Computed values

compound  system  theory  remark  result
bare Nb(110) surface  ordered monolayer of the carboxylic acid C9H18O2 (R-COOH → RCOO* + ½ H2, R = octyl), 4.34 molecules per nm², 1 per cell  r2SCAN+rVV10 on rev-vdW-DF2 geometries  not checked against measurements; a carboxylate has bent over, and binds through its carbon too  reaction energy per molecule relative to the uncoated surface and gas-phase molecules (negative = favorable) -4.04 eV
OH-covered (0001) face of α-Al₂O₃ bearing 15.3 bridging OH groups per square nanometre  ordered monolayer of the aminosilane C10H12F5NSi (O-H* + R-SiMe2(NMe2) → O-SiMe2R* + HNMe2, R = pentafluorophenyl), 2.04 molecules per nm², 2 per cell  optB88-vdW on rev-vdW-DF2 geometries  not checked against measurements  reaction energy per molecule relative to the uncoated surface and gas-phase molecules (negative = favorable) -0.80 eV
bare Pt(111) surface  ordered monolayer of the phosphonic acid C11H23O3P (R-PO(OH)2 → RPO3H* + ½ H2, R = undec-10-enyl), 5 molecules per nm², 1 per cell  rev-vdW-DF2  not checked against measurements; includes a rearrangement of the surface  reaction energy per molecule relative to the uncoated surface and gas-phase molecules (negative = favorable) -1.59 eV; areal reaction energy ΔE/A (uncoated surface and gas as reference, ΔE < 0 favorable) -8.0 eV/nm²
uncoated TiN(100) substrate  ordered monolayer of the carboxylic acid C12H24O3 (R-COOH → RCOO* + ½ H2, R = 11-hydroxyundecyl), 4.48 molecules per nm², 2 per cell  rev-vdW-DF2  not checked against measurements  reaction energy per molecule relative to the uncoated surface and gas-phase molecules (negative = favorable) -3.24 eV; areal reaction energy ΔE/A (uncoated surface and gas as reference, ΔE < 0 favorable) -14.5 eV/nm²; work function of the bare surface 3.19 eV